Computed values

formula  case  theory  remark  result
an Al vacancy near the interface of Si3N4 on the polar faces of Al0.25Ga0.75N  5.8 Å into the Al0.25Ga0.75N from interface 1, the metal face, (0001), of Al0.25Ga0.75N against Si3N4, at a site bonded to 4 N  HSE06  one site in one model; the defect moves or rebonds away from this site; this method missed its lab check  vertical level above valence band of Al0.25Ga0.75N (charge +4 to +3) 0.82 eV; relaxation energy after the vertical transition (charge +4 to +3) 0.72 eV; mass-weighted displacement ΔQ between the charge states (+4/+3) 1.6 amu^½ Å
V_Ga near the interface of SiO2 on polar Al0.25Ga0.75N surfaces  d = 1.2 Å from interface 2 into Al0.25Ga0.75N, (000-1) N-face of Al0.25Ga0.75N abutting SiO2, NN: 4 N  HSE06  one site in one model; a metastable level; includes a wider rearrangement of the stack; not converged with the cell's size; this method missed its lab check; includes rebonding  vertical level above valence band of Al0.25Ga0.75N (charge +1 to 0) 3.68 eV; relaxation energy after the vertical transition (charge +1 to 0) 1.66 eV; vertical level above valence band of Al0.25Ga0.75N (charge 0 to +1) 0.95 eV; relaxation energy after the vertical transition (charge 0 to +1) 1.07 eV; mass-weighted displacement ΔQ between the charge states (+1/0) 8.5 amu^½ Å
O interstitial near where Al2O3 meets the (0001) face of Al0.25Ga0.75N  4.8 Å into the Al0.25Ga0.75N from interface 1, the Ga face, (0001), of Al0.25Ga0.75N against Al2O3, bonded to 2 Al + 2 Ga at charge +2, bonded to 3 Al at charge -2  HSE06  one site in one model; a metastable level; includes a wider rearrangement of the stack; the defect moves or rebonds away from this site; this method missed its lab check; includes rebonding  vertical level above valence band of Al0.25Ga0.75N (charge -1 to 0) 0.78 eV; relaxation energy after the vertical transition (charge -1 to 0) 2.89 eV; mass-weighted displacement ΔQ between the charge states (0/-1) 5.0 amu^½ Å